First-principles data

Q: What does rigid-ion Morse (force field) give for ZrTi₃O₈ in C222, no. 21?
A: The energy of mixing from TiO2 and ZrO2 in the I41/amd structure is 12.62 meV/atom.